compound  functional  remark  result
a-C0.29B0.27N0.23Si0.21 (2.329 g/cm3)  r²SCAN with HSE06's shift  a learned potential made the glass; this method failed a lab check: refractive index  n(633 nm) 2.356
a-Zr0.58Hf0.31Ti0.11O2  r²SCAN+rVV10  a learned potential made the glass  dens. 6.575 g/cm^3; E-modulus 146 GPa; mean number of nearest neighbours around a cation 6.51; average bond length 2.108 Å; energy of formation ΔE_f -3.64 eV atom⁻¹
a-Si0.81Al0.19O1.905  r²SCAN+rVV10  a learned potential made the glass  dens. 2.299 g/cm^3; E-modulus 73.9 GPa; mean number of nearest neighbours around a cation 4.00; average bond length 1.640 Å; energy of formation ΔE_f -2.99 eV atom⁻¹
a-La2O3–TiO2 (42.9 mol% La2O3, 57.1 mol% TiO2)  r²SCAN with HSE06's shift  a learned potential made the glass  calculated Tauc-plot optical bandgap 4.53 eV; n(633 nm) 2.139
amorphous Ti69Nb19Bi12 oxide  r²SCAN with HSE06's shift  a learned potential made the glass  calculated Tauc-plot optical bandgap 3.88 eV; n(633 nm) 2.396
amorphous Fe60Co20P20  r2SCAN  a learned potential made the glass  dens. 7.387 g/cm^3; average coordination number 12.3; average bond length 2.543 Å; energy of formation ΔE_f -0.132 eV atom⁻¹
a-Ge0.18Si0.06Te0.304Se0.456  HSE06  a learned potential made the glass  calculated bandgap without tail states 1.88 eV
a-Ga0.11Ge0.25Si0.05Se0.59  r²SCAN with HSE06's shift  a learned potential made the glass  n(1550 nm) 2.729